{"formula": "W3TiCs2O12", "sg": "R-3m", "xc": "DFT (r2SCAN)", "average volume per atom [Å³ per atom]": 15}
{"formula": "Ca2Ge2As3P", "sg": "C2", "xc": "hybrid DFT (HSE06)", "average volume per atom [Å³ per atom]": 25}
{"formula": "Pt4Tm5", "sg": "Pnma", "xc": "DFT (r2SCAN)", "average volume per atom [Å³ per atom]": 22}
{"formula": "BiGa15Ir24La8", "sg": "Cmm2", "xc": "DFT (r2SCAN)", "average volume per atom [Å³ per atom]": 18}